{"formula": "rhombohedral IGZO", "sg": "No. 160", "case": "N_O center, site 3a, first coordination shell 3 × Ga, average site–Ga distance 1.91 Å", "xc": "DD-RSH-CAM", "remark": "the host's gap may be too wide; this method missed its lab check", "transition level above valence band (0/-1) [eV]": 3.58, "transition level below conduction band (0/-1) [eV]": 0.88}
{"formula": "LaMo6S8", "sg": "R-3", "case": "r2SCAN structure", "xc": "r²SCAN", "ballistic conductance per area (across the (0001) plane) [×10¹⁵ S/m²]": 0.227, "ballistic conductance per area (across the (10-10) plane) [×10¹⁵ S/m²]": 0.109, "ballistic conductance per area (across the (11-20) plane) [×10¹⁵ S/m²]": 0.108, "ballistic conductance per area (across the (10-11) plane) [×10¹⁵ S/m²]": 0.154}
{"formula": "non-crystalline Ga-Zn oxide of metal composition Ga:Zn = 5:1", "case": "O atom (bonded to 2 Ga and 2 Zn; 3.18 Å from the defect) at interstitial H (charge -1; as H on metal; nearest metals Ga at 1.7 Å, Ga at 2.0 Å, Ga at 2.5 Å, Zn at 2.9 Å and Ga at 3.1 Å)", "xc": "LAK on r2SCAN geometries", "remark": "such values missed their lab check; a learned potential made the glass; usually not the lowest form at this charge", "quadrupole coupling C_Q of ¹⁷O [MHz]": -4.30}
{"formula": "gas-phase reaction TaF4(OH) → TaF4 + OH", "xc": "PBE0-D3(BJ)", "Ta-O distance to the leaving ligand in the reactant [Å]": 1.867, "total Wiberg-Mayer bond order to the leaving ligand": 1.06, "relaxed force constant of the bond that breaks [N/m]": 411, "Bader charge on the leaving ligand in the reactant [e]": -0.54, "electronic dissociation energy to unrelaxed fragments [kJ/mol]": 535}
{"formula": "gas-phase electron–TiClBr collision process yielding the TiCl⁺ fragment ion, a neutral Br atom and 2 free electrons", "xc": "B2GP-PLYP-D3(BJ)//ωB97X-D3(BJ)", "remark": "not checked against measurements", "thermochemical threshold energy at 0 K [eV]": 11.40}
{"formula": "a free-standing (-111) film of 5 cation layers cut from monoclinic (P21/c) ZrO2", "case": "at -1.5% biaxial strain, bare", "xc": "r2SCAN+rVV10", "remark": "not checked against measurements", "surface energy (mean of both faces, relative to the equally strained crystal) [J/m²]": 1.3, "energy relative to the bulk monoclinic (P21/c) phase without strain [meV per cation]": 374.9, "energy of the equally strained crystal that it was cut from relative to the bulk monoclinic (P21/c) phase without strain [meV per cation]": 21.0, "magnitude of the difference between its faces' vacuum levels [eV]": 0.00}
{"formula": "bare β-Si3N4(0001)", "case": "band of the antisymmetric Si-N stretch of N bonded to Hf and two Si (mixed with the Hf-N stretch of N bonded to Hf and two Si; one mode per cell) at the reacting site after the step Hf(NEtMe)4 → Hf(NEtMe)3* + NEtMe*, 1.5 nm² cell", "xc": "GGA-PBEsol", "remark": "not checked against measurements; the product may have lower forms", "infrared intensity (per cell, field normal to the surface) [km/mol]": 77}
{"formula": "zinc-blende InP", "sg": "F-43m", "case": "interstitial Ta", "xc": "DD-RSH-CAM + a hydrogenic model with r2SCAN's band mass", "remark": "a lower state may be missing; spin-orbit coupling matters here, and is left out; less sure for a partly filled d or f shell; this method missed its lab check", "transition level above valence band (+1/0) [eV]": 1.45, "transition level below conduction band (+1/0) [eV]": 0.00}
{"formula": "a-SiO2 surface at a coverage of 4.1 Si-CH3 nm⁻²", "case": "etch step (*O)3Si(CH3) + HF(g) + HF(g) → (*O)2SiF(CH3) + *OH + HF(g) (HF breaking the Si-O back bond, with a second HF as the proton's relay), Si site, reactant r(Si-O) = 1.62, 1.64, 1.67 Å and r(Si-C) = 1.85 Å, rupture of the 1.62 Å bond, A_cell = 1.45 nm²", "xc": "HSE06-D3(BJ)//r2SCAN+rVV10 with a CCSD(T) cluster correction", "remark": "r2SCAN+rVV10 missed its lab check on barriers; may include the release of crowding strain; one patch of a glass that a learned potential made; one site of one small amorphous model", "activation barrier (from the adsorbed state) [eV]": 1.00, "transition-state energy (relative to the separated reactants) [eV]": 0.24, "reverse barrier (from the adsorbed products) [eV]": 0.63}
{"formula": "clean Ru(0001)", "case": "ordered monolayer of the phosphonic acid C10H6F17O3P (R-PO(OH)2 → RPO3* + H2, R = 1H,1H,2H,2H-perfluorodecyl), 1-molecule cell, 2.65 molecules/nm²", "xc": "rev-vdW-DF2", "remark": "this kind of calculation missed its lab check; such tilts were far too large", "tilt of the tails from the surface normal [degrees]": 47}
{"formula": "solid Ti(C15H27NSi)(C4H6) (C15H27NSi has SMILES Cc1c(C)c(C)[c-]([Si](C)(C)[N-]C(C)(C)C)c1C, C4H6 has SMILES C=CC=C)", "case": "molecular crystal, space group P212121, 4 formula units per primitive cell, an ordered model of a disordered crystal", "xc": "r2SCAN-D4//rev-vdW-DF2", "remark": "the same calculation in rev-vdW-DF2 missed its lab check on differences between like compounds", "static sublimation energy (no vibrations) [kJ/mol]": 110.5, "sublimation enthalpy at 298 K (estimated as the static energy minus 2RT) [kJ/mol]": 105.5, "D4 dispersion part of the static sublimation energy [kJ/mol]": 74.6}
{"formula": "system of two uncharged Be atoms in free space", "case": "lowest state identified, spin-unrestricted SCF", "xc": "scalar-relativistic r2SCAN", "expectation value of S² (0.6 Å apart)": 2.03, "expectation value of S² (0.7 Å apart)": 2.05, "expectation value of S² (0.8 Å apart)": 2.07, "expectation value of S² (0.9 Å apart)": 2.09, "expectation value of S² (1 Å apart)": 2.10, "expectation value of S² (1.1 Å apart)": 2.07}
{"formula": "hydroxylated monoclinic HfO2(-111), with 2.3 terminal OH and 2.3 bridging OH per nm²", "case": "C atom (bonded to N and 2 C; C-N 1.36 Å, C-C 1.40 to 1.41 Å) of intact adsorbed benzotriazole, coverage 0.76 per nm²", "xc": "PBEsol ΔSCF on r2SCAN+rVV10 geometries", "remark": "its lab check passed, but had no case like this", "core-level C 1s binding energy (from the vacuum level of the adsorbate-free surface, calibrated to one measured line) [eV]": 291.02}
{"formula": "protonolysis reaction TaF5 + (CH3)2NNH2 → Ta(CH3N(CH3)NH)F4 + HF in the gas phase", "xc": "PBE0-D3(BJ)//ωB97X-D3(BJ)", "remark": "the same calculation in ωB97M-V missed its lab check on transition metals' reaction enthalpies", "reaction enthalpy at 298 K [kJ/mol]": 14.3}
{"formula": "Ti–N bond cleavage in Ti(OH)3-NHTi(OH)3 (a cluster model of an oxidized titanium nitride surface) by NH3 in aqueous solution", "case": "3 additional explicit water molecules, 1 M etchant, pathway in which the metal first binds the incoming group", "xc": "ωB97M-V/SMD//B3LYP-D4", "remark": "this method missed its lab check; the metal has fewer neighbors than in many solids, so may react far more easily than its film; the metal may hold too few waters; ωB97M-V's barriers on metals are below measured ones; forms with a further bridge, which can be much lower, were left out", "gas-phase electronic part of the Gibbs energy barrier at 25 °C [kJ/mol]": 56.7, "continuum solvation part of the Gibbs energy barrier at 25 °C [kJ/mol]": 10.2, "zero-point part of the Gibbs energy barrier at 25 °C [kJ/mol]": -14.2, "thermal enthalpy part of the Gibbs energy barrier at 25 °C [kJ/mol]": 2.3, "entropic (-TΔS) part of the Gibbs energy barrier at 25 °C [kJ/mol]": -8.1}
{"formula": "clean Mo(110)", "case": "reaction Hf(NMe2)4 → C8H23HfN4* + H* (by C-H scission; Hf(NMe2)4 = tetrakis(dimethylamido)hafnium), 1.12 nm² of surface per supercell", "xc": "rev-vdW-DF2//r2SCAN+rVV10", "remark": "not checked against measurements", "reaction energy (from the separated reactants to the adsorbed products) [eV]": -3.91}
{"formula": "MnP-type nickel monosilicide", "case": "Al_Si center", "xc": "GGA-PBEsol", "remark": "not checked against measurements", "change in formation energy at a hydrostatic volume change of -1.5% [meV]": 28, "change in formation energy at a hydrostatic volume change of +1.5% [meV]": -28, "change in formation energy at -2% biaxial strain in the (001) plane [meV]": 30, "change in formation energy at +2% biaxial strain in the (001) plane [meV]": -64, "change in formation energy at -1% strain under uniaxial stress along [100] [meV]": 4, "change in formation energy at +1% strain under uniaxial stress along [100] [meV]": -7}
{"formula": "aluminium nitride", "case": "B_N center, defect charge of -2", "xc": "PBEsol (partly with r2SCAN force constants) + T-matrix", "remark": "not checked against measurements; the defect's scattering is probably a little low; a weak resonance can come from the cell's size; the change in the bonds probably reaches beyond the atoms calculated", "resonant phonon-scattering frequency [THz]": 3.3}
{"formula": "S substituting for Si at the coincidence interface of C54 TiSi2(001) with two sheets of graphene", "case": "most stable site, one solute atom per 0.59 nm², matched at 1:4 surface cells, rotated by 0.1°, graphene strained by -2.8% and -3.4%, with a the shortest axis and c the longest", "xc": "r2SCAN+rVV10", "remark": "an idealized interface, with no sites tried inside the graphene", "shortest S-Si distance from the solute [Å]": 2.29, "shortest S-Ti distance from the solute [Å]": 2.39, "shortest S-C distance from the solute [Å]": 3.14, "Bader charge of the S solute [e]": -1.25, "Voronoi volume of the S solute [Å³]": 18.7}
{"formula": "α-PbO2-structured TiO2 with 1 Te replacing Ti for every 8 formula units", "case": "SG P1, stress = 0", "xc": "r2SCAN+rVV10", "remark": "not checked against measurements; the α-PbO2-type cell's phonons weren't tested", "mean bond length of Ti [Å]": 1.944, "effective coordination number of Ti": 5.5, "mean bond length of Te [Å]": 2.097, "effective coordination number of Te": 5.8}
{"formula": "N monomer on bare GaN(10-10)", "xc": "rev-vdW-DF2", "remark": "the same calculation in r2SCAN+rVV10 missed its lab check on barriers; the adatom is metastable, as it's lower once it enters or rearranges the surface", "hopping diffusion barrier in the easiest direction [eV]": 2.152}
{"formula": "NiF* + * → Ni* + F* on Si-terminated NiSi2(111), with * a surface site", "xc": "optB88-vdW//rev-vdW-DF2", "remark": "the same calculation in rev-vdW-DF2 missed its lab check; the saddle is mainly another motion than the bond's breaking", "activation barrier from the adsorbed reactant [eV]": 0.01}
{"formula": "unsupported (001) slab of rutile SnO2 (space group P42/mnm) containing 8 cation layers", "case": "bare surfaces", "xc": "LDA on r2SCAN+rVV10 geometries", "remark": "not checked against measurements", "surface energy (mean of both faces) [J/m²]": 2.2, "energy relative to the bulk rutile (P42/mnm) phase [meV per cation]": 782.9, "magnitude of the difference between its faces' vacuum levels [eV]": 0.00}
{"formula": "Si(111) whose top-layer Si atoms each carry one H", "case": "etch step I(g) → I (on the site's own Ge), with the surface's Ge-I parted (the first reaction of I• near the Ge-Si back bond of (*Si)GeI3), periodic surface cell, 1.15 nm² in area", "xc": "HSE06-D3(BJ)//r2SCAN+rVV10 with a ωB97M-V cluster correction", "remark": "r2SCAN+rVV10 missed its lab check on barriers; a barrierless path may exist; another bond may react more easily; its electronic state is in doubt; semilocal DFT tends to lower or remove radicals' barriers; without the halogen atom's spin-orbit coupling", "transition-state energy (relative to the separated reactants) [eV]": 1.01}
{"formula": "non-crystalline In-Ga oxide of metal composition In:Ga = 1:1", "case": "O atom (bonded to 3 Ga at 1.90 to 1.96 Å), undefected host, quenched structure no. 2", "xc": "r2SCAN with semicore states", "remark": "such values missed their lab check; a learned potential made the glass", "quadrupole coupling C_Q of ¹⁷O [MHz]": 4.34}
{"formula": "bare (110) face of NiAl", "case": "reacted GaCl3 (split into Cl2Ga (on Al and Ni) and Cl (on Al and Ni)), adsorption density 1.08 nm⁻²", "xc": "r2SCAN on r2SCAN+rVV10 geometries", "remark": "other products may be lower", "work function with the adsorbate [eV]": 5.26}
{"formula": "Nb2O5 with an amorphous structure", "case": "reaction Nb-O + H2O → Nb-OH + H-O of one molecule with one Nb-O bond, attack at the Nb of one NbO5 unit, 1.91 Å bond taken as typical, leaving O shared by 2 Nb with a bridging angle of 151°", "xc": "r2SCAN+rVV10", "remark": "a learned potential made the glass; other bonds change too", "zero-point correction to the energy of the molecule beside the bond before it reacts (relative to the free gas and the empty glass) [eV]": 0.10}
{"formula": "gas-phase reaction Mg(NMe2)2 → MgH(NMe2) + MeN=CH2", "xc": "PBE0-D3(BJ)", "remark": "not checked against measurements", "reaction enthalpy at 298 K [kJ/mol]": 139.9, "reaction entropy at 298 K and 1 bar [J/(mol K)]": 167}
{"formula": "clean Ge(100)-p(2×2) surface with asymmetric dimers", "case": "surface Ge atom (bonded to 4 Ge, and to Hf of the adsorbate; 1.7 Å below the adsorbate-free surface's top heavy atom) beside the adsorbed product of the step Hf(NMe2)4 → Hf(NMe2)3* + NMe2*, adsorption density 0.78 nm⁻²", "xc": "HSE06 ΔSCF on r2SCAN+rVV10 geometries", "remark": "its lab check passed, but had no case like this; a 3p hole stands in for the 3d one; the product may have lower forms", "core-level Ge 3d5/2 binding energy (from the vacuum level of the adsorbate-free surface, calibrated to one measured line) [eV]": 33.77, "core-level Ge 3d5/2 binding-energy shift (relative to the substrate's own line) [eV]": -0.05}
{"formula": "amorphous In-Ga-Zn oxide (In:Ga:Zn = 2:2:1)", "case": "O atom (bonded to 3 In and 1 Zn; 3.16 Å from the defect) at interstitial H (charge +1; as a hydroxyl; nearest metals Ga at 2.4 Å, In at 2.6 Å, In at 2.7 Å, In at 3.0 Å and Ga at 3.3 Å)", "xc": "LAK on r2SCAN geometries", "remark": "such values missed their lab check; a learned potential made the glass; includes a lasting rearrangement of the glass", "quadrupole coupling C_Q of ¹⁷O [MHz]": -2.63}
{"formula": "H-transfer step from adsorbed CH3NH2 to the Cu(111) surface, CH3NH2* → CH3NH* + H*", "xc": "non-spin-polarized r2SCAN+rVV10//rev-vdW-DF2", "remark": "the same calculation in rev-vdW-DF2 missed its lab check; these minima needn't be the lowest", "forward barrier from the local minimum just before the transition state [eV]": 1.589, "reverse barrier from the local minimum just after the transition state [eV]": 0.911}
{"formula": "magnesium monoxide", "case": "Sn_Mg center, defects of charge +2, ignoring scattering from mobile carriers", "xc": "r2SCAN + T-matrix and Boltzmann transport", "remark": "this method missed its lab check on dopants that give free carriers; the defect's scattering is probably a little low", "lattice thermal conductivity at 300 K (1e17 defects/cm³) [W/(m K)]": 53.7, "lattice thermal conductivity at 300 K (1e18 defects/cm³) [W/(m K)]": 53.5, "lattice thermal conductivity at 300 K (1e19 defects/cm³) [W/(m K)]": 51.1, "lattice thermal conductivity at 300 K (1e20 defects/cm³) [W/(m K)]": 38.6, "lattice thermal conductivity at 300 K (1e21 defects/cm³) [W/(m K)]": 16.9}